First-principles data

According to r²SCAN, Nb3Ga2B4 (Immm) has an enthalpy of formation of -0.6 eV atom⁻¹.
At the r²SCAN level, Ca3SbBO3 (P63/mmc) shows an enthalpy of formation of -2.6 eV atom⁻¹.
According to r²SCAN, NaTi12B6N6S6 (P-62m) has an enthalpy of formation of -1.5 eV atom⁻¹.
At the PBEsol level, LaY5W4Sb2O24 (P2) shows an enthalpy of formation of -2.8 eV atom⁻¹.